Computed values

1. Fe2Mn2Ni (I4mm, no. 107): vdW-DF-cx (remark: not the ground state; doubtful: it includes the strain energy of another functional's geometry) formation energy 0.10 eV/atom
2. TaV5C4Si2 (P-3m1, no. 164): LAK (remark: doubtful: it includes the strain energy of another functional's geometry) formation energy -0.49 eV/atom
3. SnNb2S6, isolated sheet: DFT-PBE (remark: doubtful: it includes the strain energy of another functional's geometry) formation energy -0.69 eV/atom
4. HfMoS4 (P-4m2, no. 115): DFT-PBE formation energy -0.87 eV/atom